{"formula": "W2NI8", "sg": "P-1", "xc": "r2SCAN", "mean spins with what they induce (W) [μB]": 0.50}